- zinc blende GaN with Mg on 12.5% of the cation sites and Ge on 12.5% of the cation sites, stress-free, one quasi-random Ga36Mg6Ge6N48 cell: r²SCAN+rVV10 effective coordination number of N 3.9, mean bond length of N 1.943 Å
- cubic zinc-blende GaN with 6.25% of the cations substituted by Zn and 2.08% by W, 0 GPa, Ga44Zn3WN48 quasirandom supercell, single configuration: r²SCAN+rVV10 effective coordination number of N 4.0, mean bond length of N 1.946 Å
- Ca-Ge co-doped h-BN-like AlN (16.7% Ca, 16.7% Ge of cation sites), constrained to be planar, 0 GPa, Al32Ca8Ge8N48 quasirandom supercell, single configuration: r²SCAN+rVV10 effective coordination number of N 4.0, mean bond length of N 1.970 Å
- cubic zinc-blende AlN with 8.33% of the cations substituted by B and 8.33% by Gd, 0 GPa, Al40B4Gd4N48 quasirandom supercell, single configuration: r²SCAN+rVV10 effective coordination number of N 3.6, mean bond length of N 1.864 Å
- N,H-codoped monoclinic HfO2 (P21/c) with N on 1.56% and H on 1.56% of anion sites, Hf32O62NH supercell, cell shape and volume relaxed to zero stress: r²SCAN+rVV10 effective coordination number of N 4.0, mean bond length of N 2.134 Å
- layered hexagonal (held flat) AlN with Mg on 8.33% of the cation sites and Ti on 8.33% of the cation sites, clamped to the wurtzite phase's (0001) plane at -2% biaxial strain, one quasi-random Al40Mg4Ti4N48 cell: r²SCAN+rVV10 effective coordination number of N 3.3, mean bond length of N 1.801 Å
- (Si, C)-codoped Al0.75Sc0.25N in the layered hexagonal structure (buckling fixed at zero, 8.33% cation and 8.33% anion substitution, respectively), 0 GPa, Al32Sc12Si4C4N44 quasirandom supercell, single configuration: r²SCAN+rVV10 effective coordination number of N 4.3, mean bond length of N 1.983 Å, effective coordination number of C 4.6, mean bond length of C 1.964 Å
- Mg-Zr co-doped h-BN-like AlN (8.33% Mg, 8.33% Zr of cation sites), constrained to be planar, +1% biaxial strain relative to the wurtzite phase's (0001) plane, one Al40Mg4Zr4N48 SQS cell: r²SCAN+rVV10 effective coordination number of N 3.7, mean bond length of N 1.880 Å